Calculated properties

AlB2-type HfB2 (space group P6/mmm) / PBEsol + Boltzmann transport with electron-phonon scattering (remark: the same calculation in r2SCAN missed its lab check) / electron-phonon resistivity at 295 K along [100]: 4.28 uOhm cm / electrical resistivity due to phonon scattering at 295 K, current along c: 5.35 uOhm cm / phonon-limited ρ (295 K, from direction-averaged σ): 4.58 uOhm cm / electron mean free path λ at 295 K, from the ρλ product and the phonon-limited resistivity: 47.8 nm
a free-standing (-101) film of 8 cation layers cut from monoclinic (P21/c) ZrO2, with 4 H2O taken up on each face per 35 Å² cell / r2SCAN+rVV10 (remark: not checked against measurements) / d_1,2 (cation layers numbered from the surface, mean of both surfaces): 1.906 angstrom / d_2,3 (cation layers numbered from the surface, mean of both surfaces): 2.010 angstrom / d_3,4 (cation layers numbered from the surface, mean of both surfaces): 1.989 angstrom / d_4,5 (cation layers numbered from the surface, mean of both surfaces): 1.979 angstrom
a C dangling bond (backed by three Si, a C adatom on the hollow site) near the interface of SiO2 on the polar faces of 4H-SiC (model 3), 0.4 Å into the amorphous SiO2 from interface 1, the Si face, (0001), of 4H-SiC against SiO2 / HSE (remark: one site in one model) / net spin polarization N↑ − N↓ in charge state +1: 0.00 μB / minimum bond length at the C atom (C–Si bond), charge state +1: 1.999 angstrom / intrinsic atomic orbital (IAO) partial charge of C in charge state +1: -0.42 e
gaseous Ti(NMe2), name: (dimethylamido)titanium / B2GP-PLYP-D3(BJ)//ωB97X-D3(BJ) (remark: not checked against measurements) / anion VDE: 0.70 eV
α-Al2O3 (space group R-3c), zirconium replacing aluminum, charge 0, spin 1/2, about C1 symmetry, nucleus: Zr with 6 O at 1.99 to 2.19 Å, part of the defect and with the most spin / HSE (remark: hardly checked against measurements for such a metal; the orbital term is left out, and may be large; the isotropic part lacks core polarization) / b(⁹¹Zr) (axial hf coupling, A∥ = a + 2b): 27.7 MHz
the gas-phase ion-pair formation e⁻ + Al(acac) → Al⁺ + acac⁻ + e⁻, acac: acetylacetonato / CCSD(T)//ωB97X-D3(BJ) (remark: not checked against measurements) / thermochemical reaction threshold ΔE(0 K): 8.37 eV
4H-SiC (space group P63mc), sulfur replacing carbon, C(h) site, total magnetization 1 μ_B (q = +1) and 0 μ_B (q = 0) / HSE (remark: such energies were too low in their lab check) / vertical defect-to-conduction-band transition energy, initial charge 0: 0.93 eV / vertical transition energy for radiative hole capture, initial charge state 0: 2.21 eV / vertical excitation energy from the VBM to the defect level, initial charge state +1: 3.12 eV
peroxide defect formed by hole self-trapping (charge state +2) in low-density a-InGaZnO4 (5.53 g/cm³), in the few-Å vicinity of a VBM O atom, initially threefold coordinated (Ga 1.84 Å, Zn 1.87 Å, Zn 1.91 Å) / DD-PBE0 (remark: a learned potential made the glass; not checked against measurements, and a related check on crystals missed; one site in one model) / (0/+2) transition level below the conduction band: 2.20 eV / (0/+2) transition level above the valence band: 1.52 eV
α-cristobalite SiO2(101) surface with 4.9 single silanol groups per nm², Cl atom (in CHCl3MoO2; bonded to Mo; Cl-Mo 2.29 Å; one of 2 alike) of the adsorbed product of the step O-MoCl4* + HCOOH → O-MoCl3(O2CH)* + HCl (earlier: MoCl5 binds at O-H and loses Cl as HCl), at a coverage of 0.61/nm² / PBEsol ΔSCF on r2SCAN+rVV10 geometries (remark: its lab check passed, but had no case like this; the product may have lower forms) / binding energy Eb of the chlorine 2p3/2 level with respect to the vacuum level of the surface without adsorbates (calibrated to one measured line): 204.84 eV
gas-phase reaction HfCpCl3 + Si(NH2)(OSiH3)3 → Hf(NH2)Cl3 + Si(OSiH3)3(cyclo[CHCHCHCHCH]), second reactant: a molecular model of an amino group on oxide; surface modeled: silicon oxynitride / ωB97X-D3(BJ) / reaction entropy ΔSr (298 K, 1 bar): 13.5 J/(mol K) / ΔZPE of reaction: -6.4 kJ mol⁻¹
gaseous PbCl3, name: lead trichloride / ωB97X-D3(BJ) / Hirshfeld atomic charge of Pb: 0.57 e / partial charge per Cl atom (Hirshfeld): -0.19 e / Pb Hirshfeld spin population: 0.38 / Hirshfeld spin population per Cl atom: 0.21
free-standing Hf0.5Zr0.5O2 slab (parent phase: tetragonal P42/nmc, orientation: (110), cation layers: 4), orientation given for a 3.6 × 3.6 × 5.2 Å bulk cell, Hf planes alternating with Zr planes, adsorbate-free, no symmetry breaking allowed / r2SCAN+rVV10 (remark: not checked against measurements; keeps its phase only while its symmetry is held) / average cation Bader charge in cation layer 1 from the surface (averaged over both surfaces): 2.60 e / average cation Bader charge in cation layer 2 from the surface (averaged over both surfaces): 2.66 e
β-phase Ga2O3(010) surface after hydroxylation, with areal densities of 5.8 nm⁻² for terminal OH and 5.8 nm⁻² for bridging OH, reaction O-H* + ZrCl4 → O-ZrCl3* + HCl (first ligand exchange), 1.37 nm² simulation cell / transition-state theory on RPBE//r2SCAN+rVV10 (remark: r2SCAN+rVV10 missed its lab check on barriers; other bonds change too; the products lie above the transition state) / log10(k/s⁻¹) from the adsorbed state at 100 °C: -1.3 / log10(k/s⁻¹) from the adsorbed state at 200 °C: 1.6 / log10(k/s⁻¹) from the adsorbed state at 300 °C: 3.4 / log10(k/s⁻¹) from the adsorbed state at 400 °C: 4.8
bond scission of adsorbed SiHCl2 that gives SiCl2* and H* on rhodium (111) / rev-vdW-DF2 (remark: the saddle is mainly another motion than the bond's breaking) / breaking Si-H bond distance at the TS: 1.50 angstrom / modulus of the imaginary harmonic frequency of the transition structure on a rigid slab: 99 cm^-1 / net charge on the adsorbate at the saddle point (Bader partitioning): 0.14 e / zero-point vibrational energy correction to the forward reaction barrier: -0.02 eV
O vacancy binding two H atoms in amorphous In-Ga-O (In:Ga = 2:1) / DD-PBE0 (remark: a learned potential made the glass; not checked against measurements; only 4 of 8 sites gave a value; in r2SCAN it would probably ionise first at some sites) / σ over sites of the lowest single-hop ΔE‡ for 2 M–H → M–H + OH at q = 0: 0.33 eV
SiO2 glass with six Si atoms per OH group (represented by Si36O75H6), one H2O molecule, most stable site in a single supercell, center 2.41 Å from the nearest unperturbed host atom, shortest guest–host distance d(O–H) = 1.65 Å, static / r2SCAN+rVV10 (remark: the glass is a bond-switching model) / harmonic vibrational frequency of the guest's 7th highest mode with the glass atoms frozen: 220 cm^-1 / harmonic vibrational frequency of the guest's 8th highest mode with the glass atoms frozen: 160 cm^-1 / harmonic vibrational frequency of the guest's 9th highest mode with the glass atoms frozen: 130 cm^-1